gaseous Ir(MeCp)(chd) (name: (1,3-cyclohexadiene)(methylcyclopentadienyl)iridium) was studied in binary-encounter-Bethe (BEB) theory on G0W0 levels//ωB97X-D3(BJ) (remark: not checked against measurements), where its total cross section for ionization by electron impact at 50 eV equals 38.4 Å², its total cross section for ionization by electron impact at 70 eV equals 39.8 Å², its total cross section for ionization by electron impact at 100 eV equals 38.2 Å², its total cross section for ionization by electron impact at 200 eV equals 29.9 Å², its total cross section for ionization by electron impact at 500 eV equals 17.4 Å² and its total cross section for ionization by electron impact at 1000 eV equals 10.5 Å². Within HSE06 ΔSCF on r2SCAN geometries, an O atom (neighbours Ga at 1.88 Å (which has 4 O), In at 2.10 Å (6 O), In at 2.25 Å (5 O), Zn at 2.44 Å (5 O); 3.33 Å from the defect) at an O vacancy (charge +2; the missing O was bonded to 3 In and 1 Ga; nearest metals Ga at 2.0 Å, In at 2.3 Å, In at 2.4 Å, In at 2.9 Å and In at 3.5 Å) in amorphous In-Ga-Zn oxide (In:Ga:Zn = 10:1:1) (remark: not checked against measurements; a learned potential made the glass; includes a lasting rearrangement of the glass; without the cell's charged background, about 0.2 eV higher per unit of positive charge) is found to have an O 1s core-level shift (CLS) from the mean O binding energy in the pristine film of 0.28 eV. adsorbed CH3CHOH on Ir(111) with preadsorbed Cl at 7.8 atoms/nm² (simulation cell of 1.03 nm² in the surface plane) was studied in rev-vdW-DF2 (remark: this method missed its lab check on clean surfaces; the search may have missed a lower arrangement of the layer), where its formation energy referenced to gas-phase CH4, H2O and H2 equals 1.89 eV and its coverage-induced change in adsorption energy from the clean surface (positive if weaker) equals 0.76 eV. Within CCSD(T)//ωB97X-D3(BJ), the gas-phase dissociation NiCl2(NCMe) → NiCl2 + MeCN (NCMe: acetonitrile) (remark: not checked against measurements) is found to have a bond cleavage energy at 0 K of 0.98 eV. the reaction CH3CH2I* → C2H5* + I* on Ru(0001) precovered with 1.3 hfac per nm² (1.59 nm² cell, hfac: hexafluoroacetylacetonate) was studied in r2SCAN+rVV10//rev-vdW-DF2 (remark: the same calculation in rev-vdW-DF2 missed its lab check on clean surfaces' barriers; further bonds break past the saddle), where its energy barrier for the surface reaction from the adsorbed initial state equals 0.30 eV and its reverse activation barrier from the separately adsorbed products equals 2.04 eV. An ordered monolayer of the phosphonic acid C6H7O3P (R-PO(OH)2 → RPO3H* + H*, R = phenyl, H* on a surface anion) on adsorbate-free rutile-type SnO2(110) was studied in optB88-vdW on rev-vdW-DF2 geometries (remark: this kind of calculation missed its lab check; sensitive to the slab's thickness; at one density or more, not every molecule is bonded to the surface; at one density or more, protons moved, so the layer isn't quite the equation's product; at one density or more, a proton has passed between the heads, so the equation gives their average form), where its most favourable monolayer density in terms of energy per molecule (of 2.33, 3.11 and 4.66) equals 2.33 molecules/nm². An ordered monolayer of the thiol C11H22S (R-SH → RS* + ½ H2, R = undec-10-enyl) on Ni(111) (clean surface) (5.5 × 10¹⁴ molecules/cm², 2 per cell) was studied in BEEF-vdW on rev-vdW-DF2 geometries (remark: not checked against measurements; uncertain by about 0.2 μB), where its change in spin moment of the ferromagnetic slab upon adsorption equals -0.3 μB per molecule. An In atom (bonded to 5 O at 2.08 to 2.30 Å) in amorphous In-Zn oxide (In:Zn = 1:2) (defect-free, quenched sample 4) was studied in r²SCAN (remark: such values missed their lab check, which had only other elements; a learned potential made the glass), where its nuclear quadrupole interaction constant C_Q(¹¹⁵In) equals -149 MHz and its ηQ equals 0.89. Within r2SCAN+rVV10, the ligand transfer F* + B(NMe2)3 → NMe2* + BF(NMe2)2, which hands NMe2 to a top Ga atom (originally bonded to 3 F and 2 O) on fluorinated β-Ga2O3 (010) surface with an F coverage of 11.6 nm⁻² (lateral cell area of 1.37 nm²) (remark: this method missed its lab check on barriers; a lower path may exist; a more strongly bound state lies off this path; the surface is metastable, as it has a lower form) is found to have an overall activation energy with desorption included, taken as the largest climb from any state to a later one of 0.87 eV. Within r²SCAN, substitutional W on Al sites at the Al3Sc(111)/TaN(0001) interface (WC-type TaN, N-terminated) (Γ = 1/0.87 atoms/nm², 1:4 interface supercell, twisted by 0°, TaN lattice strained -1.6% and -1.6%) (remark: this method missed its lab check; an idealized interface, with no sites tried inside the TaN; a lower, rearranged form isn't counted; the conductor would break within itself first; the fracture surfaces are metastable) is found to have a ΔW_sep per solute atom (Rice-Wang), solute on the Al3Sc fracture surface, negative for embrittlement of 0.33 eV and a ΔW_sep/A, solute on the Al3Sc fracture surface of 0.06 J m⁻². Within r2SCAN on HSE06 geometries, Si on Hf's site next to W on Hf's site in monoclinic HfO2 (P21/c) (charge -1, spin 1/2, about C1 symmetry, nucleus: O with 1 Si at 1.68 Å and 2 Hf at 2.10 to 2.18 Å, 3.75 Å from the atom with the most spin) (remark: may be spin-contaminated) is found to have a CQ(¹⁷O) of -2.79 MHz and a spin-up minus spin-down electron count in the atom's Voronoi cell of -0.048 electrons. Within r²SCAN, an interstitial boron atom in α-quartz SiO2 (M_tot = 1 μ_B at q = 0, M_tot = 0 μ_B at q = -1, metastable state at q = -1) (remark: one charge is never the lowest (negative U); a lower electronic state was found; one vibration describes it poorly; such barriers missed their lab check, and real ones can be far lower) is found to have a ΔEb for electron capture, q = 0 (classical, from potential energy curves along the configuration coordinate) of 0.20 eV, a Marcus electron-capture barrier, q = 0 of 0.07 eV and a non-radiative hole-capture barrier by Marcus theory, starting from charge state -1 of 0.92 eV. Within transition-state theory on r2SCAN+rVV10, the reaction WF4* → WF3* + F* (further dissociation; following WF6 → WF5* + F* and then WF5* → WF4* + F*; the grafted W is bonded to four W of the surface) on W(110) surface, no adsorbates or surface termination groups (1.13 nm² slab cell) (remark: not checked against measurements) is found to have a log10 k (k in s⁻¹) at 100 °C of 3.5, a log10 k (k in s⁻¹) at 200 °C of 5.5, a log10 k (k in s⁻¹) at 300 °C of 6.8 and a log10 k (k in s⁻¹) at 400 °C of 7.7. Within harmonic transition-state theory on optB88-vdW//rev-vdW-DF2, cyclo[C(CH2CH3)(SiI3)CHCHCHCH]* dissociating to (EtCp)* + SiI3* on the nickel/silicon-terminated NiSi(010) surface (axes b < a < c) (remark: the same calculation in rev-vdW-DF2 missed its lab check on barriers; the surface itself rearranges) is found to have a log10(kf/s⁻¹) at 200 °C of 8.0, a log10(kf/s⁻¹) at 300 °C of 9.2, a log10(kf/s⁻¹) at 400 °C of 10.0 and a base-10 logarithm of the reactive sticking coefficient at 300 °C of 0.0. Within HSE, an interstitial lanthanum atom in sphalerite (ZnS) (in the most stable geometry along its diffusion pathway) (remark: not checked against measurements) is found to have a min eig(Pij), elastic dipole tensor, q = +3, EF − E_VBM = 0 (positive for expansion) of 13.7 eV, a middle principal elastic dipole moment at charge +3, Fermi level at VBM (sign convention: positive expands the crystal) of 25.8 eV and a maximum principal elastic dipole, charge +3, EF − E_VBM = 0 (positive for expansion) of 25.9 eV. Within PBEsol + non-self-consistent spin-orbit coupling on rescaled r2SCAN geometries, a free-standing 0.56 nm thick (100) film of orthorhombic Pd1 Si1 (Pnma) (8 atomic planes, both surfaces ending in Si 0.97 Å above the adjacent Pd plane as cut) is found to have a DOS at EF of 0.505 states/(eV atom).